DFT results

DFT (r2SCAN) gives the off-center F_Al defect in Al (space group Fm-3m, cubic) (108-atom host supercell) a middle principal value of the elastic dipole tensor of 3.0 eV and a highest principal value of the elastic dipole tensor of 3 eV.